Calculated properties

At the GGA-PBEsol level, TiTaMo2 (F-43m) shows a bulk modulus of 218 GPa.